According to transition-state theory on r2SCAN+rVV10, the reaction O-SiH2(NHtBu)* + N2O → O-SiH(NHtBu)(OH)* + N2 (oxidant's insertion; following O-H* + SiH2(NHtBu)2 → O-SiH2(NHtBu)* + tBuNH2; the grafted Si is bonded to one O of the surface) on α-cristobalite SiO2(101) with 4.9 single silanols per nm² (1.63 nm² cell) (remark: not checked against measurements; a lower path may exist) has a log10 of the rate of crossing the barrier in s⁻¹ (from the gas at 1 Torr, per free site, 100 °C) of -20.2, a log10 of the rate of crossing the barrier in s⁻¹ (from the gas at 1 Torr, per free site, 200 °C) of -15.2, a log10 of the rate of crossing the barrier in s⁻¹ (from the gas at 1 Torr, per free site, 300 °C) of -11.9, a log10 of the rate of crossing the barrier in s⁻¹ (from the gas at 1 Torr, per free site, 400 °C) of -9.6, a log10 of the rate constant of crossing the barrier in s⁻¹ (from the adsorbed state, 100 °C) of -13.9 and a log10 of the rate constant of crossing the barrier in s⁻¹ (from the adsorbed state, 200 °C) of -8.1.